DFT results

r2SCAN gives Bi_Si (next to 3 Co and 6 Ti) in CoTiSi (space group P31m, #157) (1/9 substitution) a substitution energy of 3.13 eV.

WC predicts that C_N (site 3 of 6) in AlGaN₂ (space group P1, #1) (1/12 substitution) (remark: doubtful: it includes the strain energy of another functional's geometry) has a substitution energy of 5.00 eV.

MACE-MPA-0 (machine-learned potential) gives Br_O (site 1 of 4) in NbTaLu₂O₈ (space group P2, #3) (1/16 substitution) a substitution energy of 4.68 eV.

PBE gives Ga substituting for Si (site 1 of 2) in HfZrSi2O8 (space group I-4) (1 in 4) a substitution energy of 4.61 eV.

MACE-MPA-0 (machine-learned potential) predicts that Sb_Zr in barium zirconate (BaZrO₃) (space group I4/mcm, #140) (1/6 substitution) has a substitution energy of 6.10 eV.

PBEsol predicts that Se_S (next to 2 Zr) in calcium zirconium sulfide (CaZrS₃) (space group Pnma, #62) (1/24 substitution) has a substitution energy of 0.48 eV.

r2SCAN+rVV10 gives Ga substituting for Si (site 2 of 3) in wollastonite (CaSiO3) (space group P-1) (1 in 6) (remark: doubtful: it includes the strain energy of another functional's geometry) a substitution energy of 6.32 eV.

PBE predicts that P_Si in 2H-silicon carbide (space group P6₃mc, #186) (1/18 substitution) (remark: doubtful: it includes the strain energy of another functional's geometry) has a substitution energy of 2.48 eV.